Computed values

We ran r2SCAN+rVV10 on the C4H14MnN8O6 (111) surface [P-1] (top layer H (out of CH3N), then O, half a plane of H, half a plane of H, half a plane of H, O, N, CH2N (out of CH3N) and CH) and found that its surface energy is 0.29 J/m².
When O on P's site in MgCuP [Pnma] (in the growth that favours it most) is calculated with r2SCAN with HSE06 band edges, the defect formation energy ΔHD,q (q = +1, EF = EV) is 2.80 eV, the defect formation energy ΔHD,q (q = 0, EF = EV) is 3.17 eV and the defect formation energy ΔHD,q (q = -1, EF = EV) is 3.62 eV.
We ran r2SCAN+rVV10 on the La3ZnN (0001) surface [R-3c] (top layer half a plane of N, then La3Zn) and found that its Δz of surface N (positive away from the slab center) is -0.72 angstrom.
We ran r2SCAN with HSE06 band edges on a Ni vacancy defect in La2MgNiO6 [R-3] (remark: further charges may be stable) and found that its no. of unpaired e⁻ (charge +2) is 4, its no. of unpaired e⁻ (charge +1) is 3, its no. of unpaired e⁻ (charge 0) is 0.00, its no. of unpaired e⁻ (charge -2) is 0.00, its no. of unpaired e⁻ (charge -3) is 1 and its no. of unpaired e⁻ (charge -4) is 0.00.
When the Sr3BCNCl2 (100) surface [Pnma] (top layer Cl, then Cl) is calculated with r²SCAN, the surface energy is 0.38 J/m².
When the S-O pair (S_C–O_i) in 4H-SiC [P6_3mc] is calculated with HSE (remark: S_C–O_i(+2) is lower with its parts further apart), the metastable E(2+/+) - E_VBM is 2.32 eV and the metastable E_CBM - E(2+/+) is 0.82 eV.
We ran HSE on the PbSb2Te4 (10-110) surface [R-3m] (top layer Te, then Sb, from the bulk band edges) and found that its EA is 3.96 eV.
We ran r2SCAN with HSE06 band edges on an O vacancy defect in sodalite-type Ca4Al6O13 (site 2a at 0 0 0) (remark: further charges may be stable) and found that its emission FWHM at 300 K for hole capture in charge state 0 is 0.53 eV.
We ran r²SCAN on the (21-30) surface of SiO2 [P6322] (ending in O over Si2O, O and O) and found that its energy of occupied surface states above the valence band maximum is 2.06 eV, its unoccupied surface-state depth (Ec − Ess) is 0.41 eV and its mean of the two principal surface stresses (tension positive) is 2.0 N/m.
We ran HSE on the As-N pair (As_N–N_i) in wurtzite GaN (remark: As_N–N_i(+3) has rearranged away from the named sites) and found that its metastable E(3+/2+) - E_VBM is 1.55 eV and its metastable E_CBM - E(3+/2+) is 1.65 eV.
When the CoNi3 (10-14) surface [R-3m] (top layer CoNi3, then CoNi3) is calculated with r²SCAN, the atom-projected moment m of the Ni atoms closest to the surface is 0.84 Bohr magnetons and the atom-projected moment m of the Co atoms closest to the surface is 2.03 Bohr magnetons.
We ran r2SCAN+rVV10 on HfPoS [P3m1] and found that its formation energy from the elements is -1.21 eV per atom.
When a neutral Mn vacancy defect in orthorhombic Mn2B (site 16f at 0.12 0.29 0.12, Mn-rich) is calculated with r²SCAN, the defect formation enthalpy ΔHf is 2.45 eV.
We ran r²SCAN on Li migration by the vacancy mechanism in ZnSe (zinc-blende, on Zn's site, paired with a vacancy of Zn, charge -3) (remark: The guest and the vacancy have formal charges of one sign, so they may repel, and be kept together only by the definition; this method missed its lab check) and found that its Em (3D) is 1.19 eV.
When the MgB7 (110) surface [Imma] (top layer half a plane of B, then B, from the bulk band edges) is calculated with HSE, the EA is 3.28 eV.
When the Ag2In2SeS3 (20-1) surface [C2] (top layer Ag, then S and, on the other side, top layer S, then In) is calculated with r2SCAN+rVV10, the surface energy averaged over both terminations is 0.53 J/m² and the average isotropic surface stress (positive = tensile) is 0.0 N/m.